Simulation summary

mBEEF predicts that CoPS in Pca21 (remark: doubtful: it includes the strain energy of another functional's geometry) has a heat of formation of -0.60 eV per atom.
PET-OMat-S (machine-learned potential) predicts that PdPt6Ni5 in Immm has a heat of formation of -0.08 eV per atom.